## low-density SiO$_{2}$ glass, one HF molecule, at one cell's bottleneck, centred 2.9 Å from the nearest atom of the undisturbed glass, closest contact H to O 2.25 Å, at the transition state
r2SCAN+rVV10 results
remark: the glass is a bond-switching model; a lower path may be missing
net molecular charge (Bader): -0.02 e
molecular bond distance d$_{mol}$: 0.935 Å
maximum atomic displacement of the glass: 0.06 Å
energy cost of deforming the glass: 0.02 eV

## Si$_{27}$C$_{18}$O$_{45}$H$_{54}$ model of organosilicate glass (SiCOH) with a methyl-to-silicon ratio of 2:3, one H2 molecule, at one cell's bottleneck, centred 1.58 Å from the nearest atom of the undisturbed glass, closest contact H to H 2.11 Å, at the transition state
r2SCAN+rVV10 results
remark: the glass is a bond-switching model
net molecular charge (Bader): 0.00 e
molecular bond distance d$_{mol}$: 0.744 Å
maximum atomic displacement of the glass: 0.99 Å
energy cost of deforming the glass: 0.07 eV